Computed values

1. quartz (silicon(IV) oxide) (P3$_{2}$21, trigonal), gallium–sulfur defect pair (Ga$_{\mathrm{Si}}$–S$_{\mathrm{O}}$), charge 0, spin 1/2, about C1 symmetry, nucleus: S with 1 Si at 2.12 Å and 1 Ga at 2.34 Å, part of the defect and with the most spin: HSE06 quadrupole coupling eQVzz/h of ³³S -37.0 MHz, field-gradient asymmetry η 0.58, net spin on the atom (in its Voronoi cell) 0.843 electrons, net s spin on the atom (in its PAW sphere) 0.017 electrons, net p spin on the atom (in its PAW sphere) 0.514 electrons, net d spin on the atom (in its PAW sphere) 0.001 electrons
2. single W adatom on the Cu(111) surface whose outermost layer is one-quarter Ti: transition-state theory on r2SCAN+rVV10 (remark: not checked against measurements; the adatom is metastable, as it's lower once it enters or rearranges the surface; the added element's arrangement is assumed; only a scale, as the barrier is under 3 kT) rate per path of hopping in the easiest direction (100 °C) 6.2e+10 s⁻¹, rate per path of hopping in the easiest direction (250 °C) 1.3e+11 s⁻¹, rate per path of hopping in the easiest direction (400 °C) 2e+11 s⁻¹
3. hexafluoroacetylacetone (enol) adsorbed on fluorinated bixbyite In2O3(111), with 3.4 bridging F per nm², coverage 0.56 per nm², reacted: split into C5HO2F6 (on In) and H (on O), 1 O-H bond opened: ωB97M-V//r2SCAN+rVV10 (remark: not checked against measurements; other products may be lower) reactive adsorption energy from the gas (negative if exothermic) -2.05 eV
4. amorphous In-Ga-Zn oxide (In:Ga:Zn = 10:1:1), O atom (bonded to 4 In; 3.70 Å from the defect) at interstitial H (charge +1; as a hydroxyl; nearest metals In at 2.8 Å, In at 2.9 Å, In at 2.9 Å, In at 3.0 Å and In at 3.0 Å): HSE06 on r2SCAN geometries (remark: such values missed their lab check; a learned potential made the glass; includes a lasting rearrangement of the glass) quadrupole coupling C_Q of ¹⁷O -1.49 MHz
5. amorphous InZnO_x (In/Zn = 5/1), Zn atom (bonded to 5 O; to 4 O without the defect; 2.69 Å from the defect) at an O vacancy with one H 2.8 Å away (charge -1; as H on metal; the missing O was bonded to 2 In and 1 Zn; the metals nearest to the vacant site are In at 1.8 Å, Zn at 1.9 Å, In at 2.5 Å, Zn at 2.7 Å and In at 3.6 Å): LAK on r2SCAN geometries (remark: such values missed their lab check; a learned potential made the glass; it may ionize in a larger cell; metals trap two of the electrons, and in HSE06 such forms are almost never as stable as charge +1) quadrupole coupling C_Q of ⁶⁷Zn -15.3 MHz
6. monoclinic HfO2 (P21/c), N on O's site next to S on O's site, charge 0, spin 1/2, on the O site with 4 Hf at a mean 2.20 Å and the O site with 3 Hf at a mean 2.08 Å, about C1 symmetry, nucleus: Hf with 5 O at 2.06 to 2.25 Å, 1 N at 2.18 Å and 1 S at 2.59 Å, 2.18 Å from the atom with the most spin: HSE06 (remark: this charge is never the stable one; the isotropic part lacks core polarization) isotropic ¹⁷⁷Hf hyperfine coupling a -18.4 MHz, axial ¹⁷⁷Hf hyperfine coupling b (A∥ = a + 2b) 2.03 MHz
7. Ca single atom on free-standing 1L h-BN with a four-atom vacancy cluster (one N plus three neighbours) terminated by 6 H, one per rim atom, as adsorbed, periodic sheet model with 74 atoms: r2SCAN+rVV10 highest filled level relative to the vacuum (on the atom's side) -3.53 eV, lowest empty level relative to the vacuum (on the atom's side) -1.84 eV
8. Ca-substituted ZnS in the zinc blende structure, with a Ca cation site fraction of 25%, fully relaxed, single Zn$_{36}$Ca$_{12}$S$_{48}$ SQS: r2SCAN (remark: not checked against measurements) energy relative to the wurtzite phase 29.1 meV per formula unit
9. orthorhombic titanium disilicide (TiSi$_{2}$) (Cmcm, orthorhombic), C49-type, a < c < b, tensile loading in the [100] direction, all other stress components zero: r2SCAN strain energy (at 1% tensile strain) 1.1 meV/atom, strain energy (at 2.5% tensile strain) 6.6 meV/atom, strain energy (at 5% tensile strain) 25.1 meV/atom, strain energy (at 7.5% tensile strain) 53.6 meV/atom, strain energy (at 10% tensile strain) 90.2 meV/atom, strain energy (at 12.5% tensile strain) 133.2 meV/atom
10. reaction Co(cyclo[C(CHCH3)CHCHCHCH])(EtCp)* → Co(EtCp)* + cyclo[C(CHCH3)CHCHCHCH]* on Si-terminated CoSi2(111) precovered with 16.1 Si per nm², slab area 1.49 × 10⁻¹⁴ cm² per cell: RPBE//rev-vdW-DF2 (remark: DFT didn't follow the whole path; the clean surface's cell may differ in width; the clean surface's value is doubtful) energy of the transition state less that on the clean surface, both relative to the gas -0.29 eV
11. Sr$_{5}$Ti$_{4}$O$_{13}$:Ba (Ruddlesden-Popper structure, 4 Ba in place of Sr per 2 f.u.), lowest arrangement found, stress-free, space group Fmm2, the ideal Ruddlesden-Popper cell's axes a ≤ b: r2SCAN+rVV10 (remark: this method missed its lab check; functionals disagree on how polar it is; the cell is polar, so this may be a frozen ferroelectric's response) soft-mode frequency along a 92 cm-1, soft-mode frequency along b 92 cm-1, soft-mode frequency along c 209 cm-1, soft-mode share of the ionic permittivity along a 0.42, soft-mode share of the ionic permittivity along b 0.42, soft-mode share of the ionic permittivity along c 0.56
12. amorphous GaZnO_x (Ga/Zn = 1/2), Zn atom (neighbours O at 1.90, 1.95, 2.01 and 2.11 Å; nearest metal Zn at 3.18 Å; 3.47 Å from the defect) at interstitial H (charge +1; as a hydroxyl; nearest metals Ga at 2.5 Å, Zn at 2.5 Å, Zn at 2.8 Å, Ga at 3.0 Å and Zn at 3.3 Å): r2SCAN (remark: such values missed their lab check; a learned potential made the glass; includes a lasting rearrangement of the glass) quadrupole coupling C_Q of ⁶⁷Zn -21.5 MHz, field-gradient asymmetry η 0.66
13. MoBr3 adsorbed on Si-terminated hexagonal MoSi2(10-11): detailed balance with unit sticking on r2SCAN+rVV10//rev-vdW-DF2 (remark: the same calculation in rev-vdW-DF2 missed its lab check on binding energies; the surface itself rearranges; some starts fell apart, so it may be short-lived) log10 of the desorption rate constant in s⁻¹ (200 °C) -22.5, log10 of the desorption rate constant in s⁻¹ (300 °C) -15.3, log10 of the desorption rate constant in s⁻¹ (400 °C) -10.3
14. cerium-doped ZrO$_{2}$ in the polar Pca2_1 phase, Ce on 6.25% of cation sites, Zr$_{30}$Ce$_{2}$O$_{64}$ SQS (one configuration), (111) film strained biaxially by +1%, collective polarization reversal, anions crossing the cation planes, Pbcm-mediated: LDA (remark: the same calculation in r2SCAN+rVV10 missed its lab check; real films switch at far lower fields) intrinsic coercive field from the path's steepest slope (forward) 15.0 MV/cm, intrinsic coercive field from the path's steepest slope (backward) 15.8 MV/cm
15. orthorhombic nickel monosilicide (NiSi) (Pnma, orthorhombic), freestanding (010) thin film (t = 3 nm), 18 atomic layers thick, top surface covered by an ordered nitrogen overlayer at 3.5 atoms nm⁻²: PBEsol on rescaled r2SCAN geometries (remark: this method missed its lab check on elements' work functions) work function (mean of the top and bottom faces) 4.76 eV
16. freestanding (001)-oriented brookite (Pbca) TiO$_{2}$ film 6 cation layers thick, (a, b, c) = (9.2, 5.4, 5.1) Å for indexing, 2:1 Cl-for-O exchange on both faces, 1 O replaced per face per 50 Å² cell: r2SCAN+rVV10 (remark: the same calculation in HSE06 missed its lab check; the k-mesh can miss a band edge) ionisation energy (from the bulk band edge, mean of both faces) 8.52 eV
17. pristine RuO$_{2}$(110), ordered monolayer of the alcohol C12H26O (R-OH → RO* + H*, R = dodecyl, H* on a surface anion): BEEF-vdW on rev-vdW-DF2 geometries (remark: not checked against measurements; r2SCAN+rVV10's magnetism here may be an artefact; a small difference, which magnifies errors; at one density or more, without spin, though the layer may be magnetic) reaction energy per added molecule (on going from 2.55 to 3.40 per nm², negative if favourable) -1.6 eV
18. θ-Al2O3 (C2/m), N on O's site next to a vacancy of Al, charge +3, spin 1/2, on the Al site with 4 O at a mean 1.77 Å and the O site with 3 Al at a mean 1.83 Å, about Cs symmetry, nucleus: Al with 6 O at 1.82 to 2.17 Å, 3.08 Å from the atom with the most spin: HSE06 (remark: the isotropic part lacks core polarization) isotropic ²⁷Al hyperfine coupling a 4.70 MHz, axial ²⁷Al hyperfine coupling b (A∥ = a + 2b) 1.11 MHz
19. parallel GaS homobilayer undergoing a sliding-induced stacking transition from AbbA BccB to AbbA CaaC, 8 GPa out-of-plane compression, bottom-to-top site notation, anions capitalized: r2SCAN+rVV10 (remark: this method missed its lab check) width of a shear domain wall (Frenkel-Kontorova model) 1.98 nm
20. hafnium zirconate (HfZrO$_{4}$) (Pc, monoclinic), aluminum–lanthanum defect pair (Al$_{\mathrm{Zr}}$–La$_{\mathrm{Hf}}$), polar orthorhombic phase, Hf and Zr in alternate (001) planes, charge -1, spin 1/2, about C1 symmetry, nucleus: O with 2 Hf at 2.04 to 2.14 Å and 1 Zr at 2.16 Å, 4.6 Å from the atom with the most spin: HSE06 (remark: this charge is never the stable one) isotropic ¹⁷O hyperfine coupling a -4.67 MHz, axial ¹⁷O hyperfine coupling b (A∥ = a + 2b) -4.70 MHz, quadrupole coupling eQVzz/h of ¹⁷O 1.61 MHz, field-gradient asymmetry η 0.58, net spin on the atom (in its Voronoi cell) 0.026 electrons, net s spin on the atom (in its PAW sphere) 0.001 electrons
21. cubic ScAl (Pm-3m, cubic), freestanding (100) thin film (t = 2.87 nm), 17 atomic layers, symmetric Al termination: RPBE on rescaled r2SCAN geometries (remark: this method missed its lab check on elements' work functions) work function 3.74 eV
22. sublimation Sn3(Me)6S3(s) → Sn3(Me)6S3(g), crystalline molecular solid of P43212 symmetry, 4 formula units per primitive unit cell: rev-vdW-DF2 (remark: this method missed its lab check on differences between like compounds; this functional's sublimation energies depend on the pseudopotentials) sublimation enthalpy at 298 K 113.7 kJ/mol
23. gallium mononitride (GaN), fluorine–manganese defect pair (F$_{\mathrm{N}}$–Mn$_{\mathrm{Ga}}$), charge -1, spin 5/2, about C1 symmetry, nucleus: F with 2 Ga at 1.88 to 2.13 Å and 1 Mn at 2.09 Å, part of the defect, 2.09 Å from the atom with the most spin: r2SCAN on HSE06 geometries net spin on the atom (in its Voronoi cell) 0.063 electrons
24. W diffusion along the symmetrical [1-10] tilt boundary (Σ = 3, (112) boundary plane) in body-centred cubic Mo: RPBE (remark: the same calculation in r2SCAN missed its lab check) migration barrier of the pair of substitutional W and a vacancy on Mo sites (along [1-10]) 1.43 eV, migration barrier of the pair of substitutional W and a vacancy on Mo sites (along [11-1]) 1.19 eV